[RPBE on rescaled PBEsol geometries] Rh (Fm-3m), (557) surface, unreconstructed, vicinal to (111) (remark: not checked against measurements): specific surface energy = 1.99 J/m^2
[rev-vdW-DF2] *CH3OH → *CH3O + *H over Ru(0001) (remark: not checked against measurements): Δ_rE for separately adsorbed species = -0.69 eV
[DFT (r2SCAN)] antipolar orthorhombic (Pbca) HfO2, clamped to the polar phase's (001) plane at -1% biaxial strain, in its own lowest orientation (remark: not checked against measurements): relative energy (polar Pca2_1 film = 0) = -22.4 meV per formula unit
[RPBE-D3//r2SCAN+rVV10] SiF4 on α-cristobalite SiO2(101) with 4.9 single silanols per nm², undissociated, 0.61 molecules/nm² (remark: the same calculation in r2SCAN+rVV10 missed its lab check): adsorption energy, negative when adsorption is favourable = -0.22 eV
[a collision-limit estimate on ωB97M(2)//PBE0-D3(BJ)] gas-phase reaction Cu(hfac)2(PH3) → Cu(hfac)2 + PH3, hfac: hexafluoroacetylacetonato (remark: not checked against measurements): upper-limit estimate of log10(k_∞ / s⁻¹) at T = 200 °C = 12.9
[HSE06-D3(BJ)//r2SCAN+rVV10 with a ωB97M-V cluster correction] Si0.5Ge0.5(100)-(2×1), with one F on each dimer atom, etch step (*Ge)(*Si)SiF2 + F(g) → (*Si)SiF3 + *Ge• (F• breaking the Si-Ge back bond, from the Si side; once the site has reacted with 1 F2), at a site where one Si atom starts bonded to F at 1.59, F at 1.59, Si at 2.34, Ge at 2.38 Å, 1.22 nm² cell (remark: not checked against measurements; its electronic state is in doubt; one random arrangement of the alloy): ΔE from the separated reactants to the product = -4.02 eV
[r2SCAN + harmonic transition-state theory] O vacancy in the vicinity of the a-In3GaZn2O8/a-HfO2 interface, 6.4 Å into the amorphous In3GaZn2O8 from interface 1, total charge +1, reaction: H in the O vacancy → the vacancy + H on a nearby anion (remark: one path at one site in one model; only H's modes are counted; no tunnelling; not checked against measurements): k_f,H/k_f,D at 125 °C = 1.9, k_f,H/k_f,D at 400 °C = 1.6, k_H/k_D for the reverse reaction at 125 °C = 4.3, k_H/k_D for the reverse reaction at 400 °C = 2.5
[r2SCAN-D4/SMD//B3LYP-D4] Si–O bond-breaking reaction of the SiO2 model cluster Si(OSiH3)2(OH)-OSiH3 with HF and AcOH in water, 3 more waters included explicitly, 1 mol dm⁻³ etchant with its components already associated, proceeds associatively (remark: this method missed its lab check): Gibbs free energy barrier at 25 °C (largest rise from the reactants or any preceding minimum) = 42.5 kJ/mol, log₁₀(k_TST/s⁻¹) per bond (25 °C, [preassociated etchant] = 1 M) = 5.4
[DFT (r2SCAN)] amorphous InGaZnO4, In atom (neighbours O at 2.01, 2.03, 2.12 and 2.12 Å; nearest metal In at 3.02 Å; 2.21 Å from the defect) at an O vacancy (charge +1; the missing O was bonded to 2 In and 1 Ga; nearest metals In at 2.1 Å, In at 2.2 Å, Ga at 3.0 Å, In at 3.2 Å and Ga at 3.5 Å) (remark: not checked against measurements; a learned potential made the glass; it may ionize in a larger cell; this method's Ga and In couplings were 30 to 70% too small in two measured radicals; the isotropic part lacks core polarization; this form is never the stable one in HSE06): ¹¹⁵In isotropic hyperfine coupling constant = 444 MHz, ¹¹⁵In A-tensor principal value (smallest by absolute value) = 426 MHz, A_mid(¹¹⁵In) (hyperfine principal value of intermediate magnitude) = 428 MHz, principal hyperfine parameter A_ii of ¹¹⁵In (largest in magnitude) = 480 MHz
[scalar-relativistic PBE0] an isolated pair of neutral As and Br atoms, lowest electronic state found, head-on collision, by centre-of-mass energy (remark: not checked against measurements): minimum approach distance at an energy of 1 eV = 1.793 Å, minimum approach distance at an energy of 3 eV = 1.716 Å, minimum approach distance at an energy of 10 eV = 1.559 Å, minimum approach distance at an energy of 30 eV = 1.348 Å, minimum approach distance at an energy of 100 eV = 1.070 Å, minimum approach distance at an energy of 300 eV = 0.824 Å
[ωB97M-V/SMD//B3LYP-D4 with no outer waters] [In(SO4)(H2O)5]+ in aqueous media, octahedral, singlet, ligand bound by 1 sulfuryl O; ligand, in any protonation state: sulfate: intrinsic atomic orbital partial charge on indium = 1.69 e, IAO fragment charge of the SO4 ligand = -1.50 e, IAO group charge averaged over the water ligands = 0.16 e, intrinsic atomic orbital (IAO) charge of the most positive hydrogen = 0.449 e
[r2SCAN on r2SCAN+rVV10 geometries] MgO with a hydroxylated (111) face carrying bridging OH at an areal density of 13.1 nm⁻², Mo atom (in ClMoO2; bonded to 2 O and Cl, and to 3 O of the surface) of the adsorbed product of the step O-H* + MoO2Cl2 → O-MoO2Cl* + HCl, adsorbed at an areal density of 1.09/nm² (remark: the product may have lower forms): initial-state Bader charge of Mo (no core hole) = 2.62 e
[DD-r2SCAN + one-dimensional multiphonon theory with HSE06 coupling] β-Si3N4 (P63/m), vacancy of N, on the N site with 3 Si neighbours at a mean 1.74 Å, net spin 1 μB at charge -2 and 0 μB at charge -3 (remark: a lower electronic state was found; the repulsion is overstated; such values missed their lab check badly, and real capture can be far faster): direct multiphonon electron capture cross-section at room temperature, charge state -2 = 1.3e-20 cm²
[RPBE//rev-vdW-DF2] OH-covered Si-terminated TaSi2(10-12), 1.53 nm² surface supercell (remark: not checked against measurements; the surface itself rearranges): mean energy of formation per adsorbate from H2O(g) and H2(g) at 3.9 per nm² = -0.69 eV, mean energy of formation per adsorbate from H2O(g) and H2(g) at 5.9 per nm² = -0.70 eV, mean energy of formation per adsorbate from H2O(g) and H2(g) at 7.9 per nm² = -0.67 eV, mean energy of formation per adsorbate from H2O(g) and H2(g) at 9.8 per nm² = -0.62 eV, mean energy of formation per adsorbate from H2O(g) and H2(g) at 11.8 per nm² = -0.61 eV
[PBEsol ΔSCF on r2SCAN+rVV10 geometries] Si(100)-(2×1) slab with one OH at the same end of every dimer in a row and one H at the opposite end, surface O atom (bonded to H and Si, and to Al of the adsorbate; donating an H bond to O; level with the adsorbate-free surface's top heavy atom) beside intact adsorbed AlMe3, adsorbed at an areal density of 0.85/nm² (remark: its lab check passed, but had no case like this; at best metastable, as a reacted form is lower): E_B(O 1s) (adsorbate-free surface E_vac = 0, calibrated to one experimental line) = 537.27 eV
[DFT (r2SCAN)] Si dangling bond (backed by three O) with P in place of the Si near the interface of SiO2 on Si(001), distance from interface 1 into the amorphous SiO2: 3.1 Å (remark: one site in one model; shallow levels aren't counted): charge state stable for all Fermi levels in the Si band gap = 0.00 e